Simulation summary

We ran r2SCAN ΔSCF on r2SCAN+rVV10 geometries on a surface O atom (bonded to H and Al, and to Ti of the adsorbate; 0.7 Å below the adsorbate-free surface's top heavy atom) beside intact adsorbed TiBr4 on a-Al2O3 (7.2 OH/nm²) (coverage 0.90 × 10¹⁴ cm⁻²) (remark: its lab check passed, but had no case like this; one small patch, and a learned potential made the glass; the surface is metastable, as it has a lower form; partly dissociated, with a bond stretched by over 18%; a bond of the surface opens) and found that its core-level O 1s binding energy (from the vacuum level of the adsorbate-free surface, calibrated to one measured line) is 536.83 eV, its core-level O 1s binding-energy shift (relative to the substrate's own line) is 0.80 eV, its initial-state part of the O 1s shift (relative to the substrate's own line) is 0.77 eV and its final-state (screening) part of the O 1s shift (relative to the substrate's own line) is 0.03 eV.

When an O atom (in C5H7O2; bonded to C, and to Hf of the surface; accepting an H bond from O) of reacted acetylacetone (enol) (split into C5H7O2 (on Hf) and H (on O)) on clean (001)-oriented monoclinic HfO2 surface (coverage 0.95 × 10¹⁴ cm⁻²) is calculated with r2SCAN ΔSCF on r2SCAN+rVV10 geometries (remark: its lab check passed, but had no case like this; the surface is metastable, as it has a lower form; other products may be lower), the core-level O 1s binding energy (from the vacuum level of the adsorbate-free surface, calibrated to one measured line) is 538.04 eV, the core-level O 1s binding-energy shift (relative to the substrate's own line) is 1.99 eV, the initial-state part of the O 1s shift (relative to the substrate's own line) is 1.29 eV and the final-state (screening) part of the O 1s shift (relative to the substrate's own line) is 0.70 eV.